| Formula | System | Method | Remark | Binding energy of occupied level 7 (counted from the highest, with levels of like energy grouped) [eV] | Binding energy of occupied level 8 (counted from the highest, with levels of like energy grouped) [eV] | Binding energy of occupied level 9 (counted from the highest, with levels of like energy grouped) [eV] | Binding energy of occupied level 10 (counted from the highest, with levels of like energy grouped) [eV] | Binding energy of occupied level 11 (counted from the highest, with levels of like energy grouped) [eV] | Binding energy of occupied level 12 (counted from the highest, with levels of like energy grouped) [eV] |
|---|---|---|---|---|---|---|---|---|---|
| gaseous TaCl4(dmae) | name: tetrachloro(2-dimethylaminoethoxo)tantalum | G0W0@ωB97X-D3(BJ)//ωB97X-D3(BJ) | not checked against measurements | 11.9 | 12.2 | 12.7 | 12.7 | 13.0 | 13.4 |